BEEF-vdW predicts that the neutral zinc vacancy (VZn) (site 5 of 5) in trigonal MgZn5S5Se (P3m1) (periodic cell with 36 atoms) (remark: doubtful: the moment doesn't fit the electron count, so bands are partly filled on this k-mesh) has a net μ_spin per cell of 1.5 Bohr magnetons and a largest on-site spin moment of 0.204 Bohr magnetons.
PBEsol+U predicts that indium substituting for cadmium (InCd) (site 1 of 3) in trigonal Mg2Cd3ZnS6 (P3m1) (sublattice concentration 1/12) (remark: doubtful: the moment doesn't fit the electron count, so bands are partly filled on this k-mesh) has a net μ_spin per cell of 0.618 Bohr magnetons and a largest on-site spin moment of 0.139 Bohr magnetons.
HISS predicts that palladium substituting for vanadium (Pd(V)) in tetragonal MgV2O4 (I4_1/amd) (sublattice concentration 1/8) has a net μ_spin per cell of 1 Bohr magnetons and a largest on-site spin moment of 1.675 Bohr magnetons.
rVV10 predicts that neutral antisite palladium on the manganese sublattice (PdMn) in monoclinic MnPdO4 (C2/m) (periodic cell with 36 atoms) (remark: not the ground state) has a net μ_spin per cell of 15 Bohr magnetons and a largest on-site spin moment of 2.579 Bohr magnetons.
rVV10 predicts that the neutral iodine vacancy (VI) in monoclinic ZrCl2I2 (P2/c) (periodic cell with 30 atoms) has a net μ_spin per cell of 1 Bohr magnetons and a largest on-site spin moment of 0.314 Bohr magnetons.
MS-PBEl gives nitrogen substituting for oxygen (NO) (site 1 of 4) in monoclinic CdZn6O7 (C2) (dopant: N, 14.3%) a net μ_spin per cell of 1 Bohr magnetons and a largest on-site spin moment of 0.463 Bohr magnetons.
N12 gives As substituting for O in NiAs-type BaO (P63/mmc) (1 in 24) a net μ_spin per cell of 1 Bohr magnetons and a largest on-site spin moment of 0.290 Bohr magnetons.
DFT-PBEsol predicts that antimony substituting for silicon (SbSi) in monoclinic CaAl2SiO6 (Cc) (sublattice concentration 1/4) has a net μ_spin per cell of 1 Bohr magnetons and a largest on-site spin moment of 0.215 Bohr magnetons.
DFT-r2SCAN gives Te substituting for Ta in Ta2VO6 (P42/mnm) (25% Te) (remark: not the ground state) a net μ_spin per cell of 5 Bohr magnetons and a largest on-site spin moment of 1.995 Bohr magnetons.
EV93 predicts that silver substituting for iron (AgFe) in monoclinic LiFeMoO4Cl (P2_1/m) (sublattice concentration 1/4) has a net μ_spin per cell of 13 Bohr magnetons and a largest on-site spin moment of 3.783 Bohr magnetons.
DFT-HSE06 predicts that manganese substituting for iron (MnFe) (site 1 of 2) in trigonal Sr2LaFe3O9 (P-3m1) (sublattice concentration 1/9) has a net μ_spin per cell of 38 Bohr magnetons and a largest on-site spin moment of 3.811 Bohr magnetons.
DD-r2SCANH predicts that sulfur substituting for chlorine (SCl) in rhombohedral Sr2CuO2Cl (R-3m) (sublattice concentration 1/4) has a net μ_spin per cell of 1 Bohr magnetons.
r2SCAN+rVV10 predicts that silver substituting for germanium (AgGe) in thortveitite-type In2Ge2O7 (sublattice concentration 1/6) has a net μ_spin per cell of 1 Bohr magnetons and a largest on-site spin moment of 0.480 Bohr magnetons.
r2SCAN+rVV10 predicts that the neutral gallium vacancy (VGa) (site 1 of 3) in orthorhombic Ga5Al2As7 (Imm2) (periodic cell with 28 atoms) (remark: doubtful: the moment doesn't fit the electron count, so bands are partly filled on this k-mesh) has a net μ_spin per cell of 0.778 Bohr magnetons and a largest on-site spin moment of 0.179 Bohr magnetons.
BEEF-vdW predicts that Se substituting for Zn in ZnMoO4 (P2/c) (1 in 4) (remark: doubtful: the run may have ended in a false, metastable or unconverged electronic or spin state) has a net μ_spin per cell of 0.026 Bohr magnetons.
DFT-r2SCAN gives the neutral phosphorus vacancy (VP) (site 2 of 8) in monoclinic In3GaAl4P8 (Pm) (periodic cell with 32 atoms) (remark: doubtful: the moment doesn't fit the electron count, so bands are partly filled on this k-mesh) a net μ_spin per cell of 0.780 Bohr magnetons and a largest on-site spin moment of 0.100 Bohr magnetons.